Calculated properties

| formula | space group | system | functional | remark | result |
|---|---|---|---|---|---|
| GaAl3As3Sb | Ima2 | - | PBEsol | - | formation energy -0.30 eV per atom |
| BaMnPbAs | Imm2, No. 44 | - | r2SCAN | - | theoretical band gap 0.00 eV |
| Si2GeSn | P3m1 | +2.4% biaxial strain in the (11-20) plane | r2SCAN | - | volume 24.7 Å³ per atom |
| RhHgPb4 | I422 | - | revTPSS | - | density of states within about 0.2 eV of the Fermi level 0.561 states/eV per atom |
| ScSbSeTe2 | P2_1/m, No. 11 | ε_biax = -4.5% in the (001) plane | r²SCAN+D3(BJ) | - | hole mass (harmonic mean over directions) 0.614 m_e; energy relative to the unstrained cell 33.42 meV/atom; mean in-plane stress, positive in tension -4.137 GPa |
| RbOH | Cmcm, No. 63 | [010]–[001] shear strain: +1.5% | HSE06@PBE | - | theoretical band gap 4.90 eV |
| ordered Ge0.5Sn2.5C | R3m, No. 160 | - | PET-MAD-S 1.6 (machine-learned potential) | - | volume 22.2 Å³ per atom |
| InGaAlSb3 | Imm2 | -1% biaxial strain in the (100) plane | PBE | doubtful: the gap is so narrow that the bands may be crossed or inverted | theoretical band gap 0.02 eV |
| RuO2 | P42/mnm | -2.4% biaxial strain in the (001) plane | r2SCAN | - | density of states within about 0.2 eV of the Fermi level 0.435 states/eV per atom; energy relative to the unstrained cell 18.16 meV/atom; mean in-plane stress, positive in tension -11.92 GPa |
| CaSnSe2 | R-3m, No. 166 | ε_biax = +1.5% in the (11-20) plane | SevenNet-l3i5 (machine-learned potential) | - | volume 28.5 Å³ per atom |
| ZrTa | P4/mmm, No. 123 | - | TPSS | - | formation energy 0.22 eV per atom |
| ordered Ge2.5Sn0.5N4 | Pm, No. 6 | ε_biax = +1% in the (100) plane | PBEsol | - | hole mass (harmonic mean over directions) 1.595 m_e |
| ordered HgSe0.5S0.5 | P-4m2, No. 115 | ε_biax = -2.4% in the (100) plane | LDA | - | volume 25.9 Å³ per atom |
| Nb4CN3 | Pmm2, No. 25 | at a pressure of 6 GPa | PBE | - | volume 10.8 Å³ per atom |
| LiCu | R-3m, No. 166 | - | PBEsol | - | volume 12.3 Å³ per atom |
| B2NP | R3m, No. 160 | biaxially strained by +1.6% in the (11-20) plane, cell otherwise fixed | GFN1-xTB (tight binding) | - | lowest optical phonon at the zone centre (negative if imaginary) 284.5 cm⁻¹ |